Computed values

formula & symmetry & case & functional & remark & result & lab value \\
\hline
cubic perovskite calcium titanate & - & - & PW91 & - & polycrystalline shear modulus in the Voigt-Reuss-Hill approximation 104.5 GPa; aggregate Young's modulus Y (VRH) 261.9 GPa; C11 335.6 GPa; C12 97.32 GPa; C44 95.73 GPa & CaTiO3 (perovskite, Pnma): shear modulus = 104 GPa \\
GaB3N3P & Pmm2 & - & PBE+D3(BJ) & - & crystal density 3.078 g cm⁻³; ⟨d$_{NN}$⟩ 1.553 Å; a 2.808 Å; b 6.673 Å; cell parameter along the c axis 5.043 Å; avg. NN distance at the Ga site (3 neighbors) 1.806 Å & - \\
B2 ScAg & Pm-3m & - & r²SCAN & - & K$_{0}$ 89 GPa & - \\
VWSSe3 & P3m1 & - & MACE-MPA-0 (machine-learned potential) & doubtful: it includes the strain energy of another functional's geometry & formation energy -0.55 eV per atom & - \\
A15 trichromium silicide & - & -1% (110) biaxial strain & SCAN & - & electronic density of states near the Fermi level (within about 0.2 eV) 0.634 states/eV per atom & - \\
Al$_{3}$PAs$_{2}$ & Cmc2$_{1}$, No. 36 & - & mBJ & - & m$_{h}$* (harmonic average over directions) 0.420 m_e & - \\
Au3In2 & P-3m1 & - & r²SCAN & doubtful: it includes the strain energy of another functional's geometry & formation energy -0.21 eV per atom & - \\
HfZrO4 & Pc & -0.5% biaxial strain in the (001) plane & GLLB-SC & - & m$_{h}$* (harmonic average over directions) 2.514 m_e & - \\
IrCuCd$_{4}$Al$_{2}$ intermetallic & R3m, No. 160 & - & SevenNet-l3i5 (machine-learned potential) & - & lowest ω$_{opt}$(Γ) (< 0 if imaginary) -26.68 1/cm & - \\
ordered LiTa$_{0.5}$Nb$_{0.5}$S$_{3}$ & R3, No. 146 & -1% (0001) biaxial strain & GGA-PBE & - & average volume per atom 19.2 A^3/atom & - \\
ordered Ge$_{1.5}$Si$_{1.5}$N$_{4}$ & C2, No. 5 & - & GGA-PBEsol & doubtful & m$_{h}$* (harmonic average over directions) 1.350 m_e & - \\
PdNi$_{6}$Al intermetallic & P4/mmm, No. 123 & +0.8% (001) biaxial strain & GGA-PBEsol & - & average volume per atom 11.3 A^3/atom & - \\
PtNi$_{3}$GeSi$_{3}$ & Pm, No. 6 & - & GGA-PBE & - & electronic density of states near the Fermi level (within about 0.2 eV) 0.310 states/eV per atom & - \\
LaYO$_{3}$ (lanthanum yttrium oxide) & P3m1, No. 156 & - & AM05 & - & computed energy gap 4.06 eV & - \\
ordered KTa$_{0.5}$Nb$_{0.5}$O$_{3}$ & Fm-3m, No. 225 & - & DFT-LDA & - & computed lowest direct bandgap 1.754 eV & - \\
V$_{5}$CN$_{4}$ & R-3m, No. 166 & under 3 GPa & r²SCAN & - & electronic density of states near the Fermi level (within about 0.2 eV) 0.716 states/eV per atom & - \\